We ran PBE0@PBE on a sheet of HfZrS4 (+1.5% biaxial strain in its plane) and found that its ionisation energy is 7.44 eV.

We ran DFT (PBE) on a free-standing 2D crystal of GeSSe (remark: doubtful) and found that its ionisation energy is 6.04 eV.

We ran HSE06 hybrid DFT on a free-standing 2D crystal of WMoS4 (in-plane εxx = εyy = +2%) and found that its ionisation energy is 6.23 eV.

We ran r2SCAN meta-GGA on a free-standing 2D crystal of SnGeO2 (remark: doubtful) and found that its ionisation energy is 5.94 eV.

We ran HSE03 on a free-standing 2D crystal of InGaTe2 (remark: doubtful) and found that its ionisation energy is 5.61 eV.

When a free-standing 2D crystal of HfZrSe4 (in-plane εxx = εyy = +2%) is calculated with rSCAN, the ionisation energy is 6.04 eV.

When a free-standing 2D crystal of Sn4S2SeTe is calculated with HSE06 hybrid DFT, the ionisation energy is 4.20 eV.

When a free-standing 2D crystal of InAlO3 is calculated with HSEsol (remark: doubtful), the ionisation energy is 9.22 eV.

We ran r2SCAN meta-GGA on a free-standing 2D crystal of Al4TeSe2S (+4% in-plane uniaxial strain perpendicular to the shortest lattice vector) (remark: doubtful) and found that its ionisation energy is 5.68 eV.

We ran DFT-LDA on a free-standing 2D crystal of SnCdSSe (in-plane εxx = εyy = +0.8%) (remark: doubtful) and found that its ionisation energy is 4.76 eV.

When a free-standing 2D crystal of H2ZnO2 (in-plane εxx = εyy = +1%) is calculated with HSE06 hybrid DFT, the ionisation energy is 5.08 eV.

We ran PW91 on a sheet of InAsSTe2 (remark: doubtful) and found that its ionisation energy is 5.69 eV.

We ran DFT-LDA on a free-standing 2D crystal of InGaS2 (constrained to the InGaSe2 lattice) (remark: doubtful) and found that its ionisation energy is 6.40 eV.

When a free-standing 2D crystal of CdPb5O6 (-0.5% in-plane uniaxial strain perpendicular to the shortest lattice vector) is calculated with HSE06@PBE, the ionisation energy is 5.37 eV.

When a free-standing 2D crystal of Pt4SeS7 is calculated with DFT (PBEsol) (remark: doubtful), the ionisation energy is 6.32 eV.

When a free-standing 2D crystal of aluminum thiophosphate (constrained to the CrPS4 lattice) is calculated with DFT (PBEsol), the ionisation energy is 6.17 eV.

We ran HSE06@PBE on a sheet of W2MoTe2SSe3 (remark: doubtful) and found that its ionisation energy is 5.08 eV.

We ran HSE06 hybrid DFT on a free-standing 2D crystal of Ge2PBr and found that its ionisation energy is 5.86 eV.

When a free-standing 2D crystal of HfSnS2Se2 is calculated with HSE06 hybrid DFT, the ionisation energy is 6.22 eV.

When a sheet of Hf4Se4TeS3 is calculated with DFT (PBE) (remark: doubtful), the ionisation energy is 5.44 eV.

We ran r²SCAN+rVV10 on a free-standing 2D crystal of bismuth trisulfide and found that its ionisation energy is 6.71 eV.

When a free-standing 2D crystal of germanium monoselenide (in-plane εxx = εyy = -2%) is calculated with HSEsol (remark: doubtful: the k-points may have missed a band edge, or a crossing of bands), the ionisation energy is 4.17 eV.

When a free-standing 2D crystal of molybdenum(IV) sulfide is calculated with HSE06@PBE, the ionisation energy is 6.06 eV.

When a free-standing 2D crystal of Pt4S5Te2Se (constrained to the Sn4S5Te2Se lattice) is calculated with HSE03 (remark: doubtful), the ionisation energy is 5.65 eV.

We ran DFT (PBE) on a free-standing 2D crystal of Mo3S4Te2 (uniaxially strained by -1.6% along a shortest lattice vector) (remark: doubtful) and found that its ionisation energy is 4.78 eV.

When a free-standing 2D crystal of HfSSe (uniaxial strain of +3.2% parallel to the shortest primitive vector, no Poisson relaxation) is calculated with r2SCAN meta-GGA (remark: doubtful), the ionisation energy is 6.00 eV.

We ran DFT (PBE) on a free-standing 2D crystal of InSbSeTe2 (remark: doubtful) and found that its ionisation energy is 5.43 eV.

When a sheet of GeBi2Te4 is calculated with vdW-DF-C09, the ionisation energy is 5.24 eV.

When a free-standing 2D crystal of Sn3CdO4 (constrained to the Sn3ZnO4 lattice) is calculated with DFT (PBE) (remark: doubtful), the ionisation energy is 5.29 eV.

We ran HSE06 hybrid DFT on a free-standing 2D crystal of indium monosulfide (+1.6% in-plane uniaxial strain perpendicular to the shortest lattice vector, other dimensions fixed) and found that its ionisation energy is 6.83 eV.

When a free-standing 2D crystal of La2GeBr2 (in-plane εxx = εyy = +1.6%) is calculated with DFT (PBEsol), the ionisation energy is 4.69 eV.

When a free-standing 2D crystal of In2SbAsSe3Te3 (constrained to the Bi2SbAsSe3Te3 lattice) is calculated with DFT (PBEsol), the ionisation energy is 5.49 eV.